First-principles data

crystal & symmetry & system & functional & remark & result \\
\hline
ZnInGaO₄ & R3m & W replacing Ga, ordered structure, charge state +3, phonon-carrier scattering neglected, directionally averaged & PBEsol (partly with r2SCAN force constants) + T-matrix and Boltzmann transport & the same calculation in r2SCAN missed its lab check on dopants that give free carriers; the defect's scattering is probably a little low; the real, disordered material conducts heat much less well & defect density required to reduce the lattice thermal conductivity by 10% at 300 K 2.2e+19 per cm³; defect density required to reduce the lattice thermal conductivity by 50% at 300 K 3.9e+20 per cm³ \\
zinc-blende AlAs & F-43m & P on Al's site, neutral & PBEsol (partly with r2SCAN force constants) + T-matrix and Boltzmann transport & the same calculation in r2SCAN missed its lab check; from a small supercell, whose images affect the defect strongly; the force constants are rough & defect density required to reduce the lattice thermal conductivity by 10% at 300 K 1.8e+18 per cm³; defect density required to reduce the lattice thermal conductivity by 50% at 300 K 3.6e+19 per cm³ \\
wurtzite GaN & - & Fe replacing Ga, uncharged, 5 unpaired electrons per defect, mean over crystal directions & HSE06 (partly with r2SCAN force constants) + T-matrix and Boltzmann transport & the same calculation in r2SCAN missed its lab check; leaves out scattering by the defect's spin or reorientation & defect density required to reduce the lattice thermal conductivity by 10% at 300 K 1.3e+20 per cm³ \\
C & Fd3̄m & As interstitial defect, q = +2, S = 1/2, no scattering by free electrons or holes & r2SCAN + T-matrix and Boltzmann transport & this method missed its lab check on dopants that give free carriers; leaves out scattering by the defect's spin or reorientation & defect density required to reduce the lattice thermal conductivity by 10% at 300 K 7.4e+17 per cm³; defect density required to reduce the lattice thermal conductivity by 50% at 300 K 1.1e+19 per cm³ \\
wurtzite BeO & - & N replacing O, neutral spin-1/2 center, direction-averaged & r2SCAN + T-matrix and Boltzmann transport & this method missed its lab check; leaves out scattering by the defect's spin or reorientation & defect density required to reduce the lattice thermal conductivity by 10% at 300 K 1.2e+19 per cm³; defect density required to reduce the lattice thermal conductivity by 50% at 300 K 1.5e+20 per cm³ \\
zinc-blende GaAs & - & Bi replacing Ga, charge-neutral & r2SCAN + T-matrix and Boltzmann transport & this method missed its lab check & defect density required to reduce the lattice thermal conductivity by 10% at 300 K 2.5e+18 per cm³; defect density required to reduce the lattice thermal conductivity by 50% at 300 K 6.7e+19 per cm³ \\
rutile SnO2 & P42/mnm & In on Sn's site, charge -1, no free-carrier scattering, averaged over directions & PBEsol (partly with r2SCAN force constants) + T-matrix and Boltzmann transport & the same calculation in r2SCAN missed its lab check on dopants that give free carriers; the defect's scattering is probably a little low & defect density required to reduce the lattice thermal conductivity by 10% at 300 K 1.8e+20 per cm³ \\
β-Si₃N₄ & P6₃/m & Nb replacing Si, charge state +1, free-carrier scattering neglected, directionally averaged & PBEsol (partly with r2SCAN force constants) + T-matrix and Boltzmann transport & the same calculation in r2SCAN missed its lab check on dopants that give free carriers; the defect's scattering is probably a little low; may not be converged in the phonon mesh; this method makes the pure crystal's conductivity far too high; a defect's relative effect may be much too large & defect density required to reduce the lattice thermal conductivity by 10% at 300 K 3.5e+18 per cm³; defect density required to reduce the lattice thermal conductivity by 50% at 300 K 5.4e+19 per cm³ \\